{"formula": "Sr7Bi3O2", "sg": "I4/mmm", "case": "(001) surface", "xc": "DFT (r2SCAN)", "E_surf [J m⁻²]": 0.34}
{"formula": "ordered Hg₀.₁₂₅Cd₀.₈₇₅Te", "sg": "F-43m, cubic", "xc": "a fit to the RPA's screening (on r2SCAN's bands)", "range-separation parameter of the model dielectric function [Å⁻¹]": 1.12}
{"formula": "BeInAlTe4", "sg": "I-4", "case": "(100) surface, against: ZnTe", "xc": "r2SCAN+rVV10", "ionisation potential from a semi-local functional [eV]": 5.98, "semi-local DFT electron affinity (EA) [eV]": 4.63}
{"formula": "CsCl-type DyCd", "xc": "DFT (r2SCAN)", "formation energy per atom [eV per atom]": -0.39}